DFT results

MgCd2STe2 (P3m1) by N12 => bulk modulus 42 GPa